Ba$_{2}$CaC$_{6}$O$_{6}$N$_{6}$(0001) surface [#148], Ba-terminated, with C$_{3}$O$_{3}$N$_{3}$ beneath, from the bulk band edges by DFT-HSE06 → electron affinity χ 0.64 eV
Gd$_{4}$GeO$_{8}$(1 1 0) surface [#62], Gd-terminated, with O, O, O, 2 O, Gd, GdO, Ge, GdO, O, O, GdO, Ge, GdO, Gd, 2 O, O, O, O, Gd, Gd, O, O, O, 2 O and Gd beneath, from the bulk band edges by DFT-r2SCAN → electron affinity χ 0.60 eV
CaBiS$_{2}$F(1 1 2) surface [#129], CaS-terminated, with Bi beneath, from the bulk band edges by r²SCAN+rVV10 → electron affinity χ 3.83 eV
BaSm$_{2}$PtO$_{5}$(0 0 1) surface [#127], terminated by a half-occupied layer of O, with BaPt beneath, from the bulk band edges by DFT-r2SCAN (remark: 4f levels left out) → electron affinity χ 1.67 eV
SnW$_{3}$(PO$_{4}$)$_{6}$(1 -1 1) surface [#1], O-terminated, with O and O beneath, from the bulk band edges by r²SCAN+U → electron affinity χ 5.97 eV
BaMoOF$_{4}$(1 1 0) surface [#57], F-terminated, with Ba beneath, from the bulk band edges by r²SCAN+U → electron affinity χ 4.12 eV
Ti$_{2}$O$_{3}$(0 1 1) surface [#71], O-terminated, with Ti, O and Ti beneath, from the bulk band edges by r²SCAN+U → electron affinity χ 2.89 eV
La$_{7}$Mo$_{7}$O$_{30}$(10-10) surface [#148], terminated by 2 O (out of 5 O), with 2 O (out of 3 O), La (out of LaO), LaO, Mo, Mo (out of MoO), O, O (out of MoO), O (out of LaO), O, O (out of 3 O), 2 O, 3 O (out of 5 O) and LaMo beneath, from the bulk band edges by DFT-HSE06 → electron affinity χ 3.78 eV
Sr$_{2}$GaTaO$_{6}$(0 0 1) surface [#87], Sr$_{2}$O$_{2}$-terminated, with GaTaO$_{4}$ beneath, from the bulk band edges by DFT-HSE06 → electron affinity χ -0.73 eV
ZnNiP$_{4}$O$_{12}$(1 0 0) surface [#15], O-terminated, with O and O beneath, from the bulk band edges by DFT-HSE06 → electron affinity χ 3.73 eV
GeSiO4 [I-4], (112) surface, ending in O over 2 O, from the bulk band edges by DFT-HSE06 → electron affinity χ 4.07 eV
BiInO3 [Pnma], (010) surface, ending in half a plane of BiO over O, from the bulk band edges by DFT-HSE06 → electron affinity χ 1.82 eV
Ba3In(BO3)3 [R-3], (31-42) surface, ending in Ba (out of Ba3B3O3) over O, half a plane of O, half a plane of O, Ba2B3O3 (out of Ba3B3O3) and 3 O, from the bulk band edges by DFT-HSE06 → electron affinity χ 0.64 eV
RbAgUS$_{3}$(0 1 0) surface [#63], Rb-terminated, with 2 S beneath, from the bulk band edges by r²SCAN+rVV10 → electron affinity χ 2.24 eV
ordered Mg$_{0.75}$Cd$_{0.25}$Se(1 0 0) surface [#215], terminated by a half-occupied layer of Mg, with 2 Se beneath, from the bulk band edges by r²SCAN+rVV10 → electron affinity χ 3.24 eV
PbZr$_{3}$O$_{8}$(1 1 4) surface [#121], terminated by O (out of 3 O), with O, a half-occupied layer of O and 2 Zr beneath, from the bulk band edges by DFT-HSE06 → electron affinity χ 4.92 eV
Zn$_{3}$BeS$_{4}$(1 1 0) surface [#121], ZnBeS$_{2}$-terminated, with S beneath, from the bulk band edges by DFT-HSE06 → electron affinity χ 2.91 eV
IrSiSe(0 1 0) surface [#14], Si-terminated, with Se beneath, from the bulk band edges by DFT-r2SCAN → electron affinity χ 4.63 eV
Ba2ZrTiO6 [Fm-3m], (210) surface, ending in half a plane of Ba2O2 over ZrTiO4, from the bulk band edges by DFT-HSE06 → electron affinity χ 2.71 eV
Ho$_{2}$Zn(SO$_{4}$)$_{2}$(TeO$_{3}$)$_{2}$(0 0 1) surface [#2], terminated by a half-occupied layer of Zn, with O beneath, from the bulk band edges by DFT-HSE06 (remark: 4f levels left out) → electron affinity χ 1.55 eV
BaZrSi$_{2}$O$_{7}$(1 0 0) surface [#14], O-terminated, with O and Si beneath, from the bulk band edges by DFT-r2SCAN → electron affinity χ 1.81 eV
Sn$_{2}$IF$_{3}$(1 7 2) surface [#63], Sn$_{2}$IF$_{3}$-terminated, with Sn$_{2}$IF$_{3}$ beneath, from the bulk band edges by DFT-r2SCAN → electron affinity χ 2.88 eV
BaMoO$_{4}$(1 0 0) surface [#141], O-terminated, with BaMoO$_{2}$ beneath, from the bulk band edges by DFT-HSE06 → electron affinity χ 3.01 eV
Ba$_{2}$Si$_{3}$O$_{8}$(0 0 1) surface [#14], O-terminated, with Ba, 2 O, BaSi, O, 2 O, Si, 2 O, Si, Si, 2 O, Si, 2 O, O, BaSi and O beneath, from the bulk band edges by DFT-r2SCAN → electron affinity χ 0.44 eV
NiS6F2 [C2/m], (010) surface, ending in F over 2 S, from the bulk band edges by DFT-HSE06 → electron affinity χ 4.17 eV
PrTeCl(1 0 1) surface [#129], Te-terminated, with Cl beneath, from the bulk band edges by r²SCAN+rVV10 (remark: 4f levels left out) → electron affinity χ 5.06 eV
Ba$_{4}$Sn$_{3}$O$_{10}$(0 1 0) surface [#64], O-terminated, with Ba and Sn beneath, from the bulk band edges by DFT-r2SCAN → electron affinity χ 0.91 eV
ScSe$_{2}$(0 0 1) surface [#12], Se-terminated, with ScSe beneath, from the bulk band edges by DFT-HSE06 → electron affinity χ 4.47 eV
ordered In$_{0.125}$Ga$_{0.875}$As(1 1 0) surface [#216], InGa$_{3}$As$_{4}$-terminated, with Ga$_{4}$As$_{4}$ beneath, from the bulk band edges by DFT-r2SCAN → electron affinity χ 4.37 eV
HfMo$_{2}$O$_{8}$(0001) surface [#164], O-terminated, with Mo beneath, from the bulk band edges by DFT-HSE06 → electron affinity χ 5.17 eV
Na$_{5}$WO$_{4}$N(1 1 0) surface [#36], terminated by a half-occupied layer of Na, with N, O, a half-occupied layer of Na and NaWO beneath, from the bulk band edges by DFT-r2SCAN → electron affinity χ 0.47 eV
LiMnFeF$_{6}$(11-20) surface [#150], terminated by a half-occupied layer of F, with Li$_{2}$F$_{2}$ beneath, from the bulk band edges by r²SCAN+U → electron affinity χ 5.33 eV